At the DFT-PBEsol level, N atom adsorption on the (111) surface of cobalt (#225) (N in a mid-terrace hcp site on unreconstructed vicinal (332), coordinated to 3 terrace Co, close-packed B-type steps (triangular microfacet), terrace width 11.3 Å, one N per 7.3 Å of step) shows an atomic magnetic moment of nitrogen of 0.1 μB.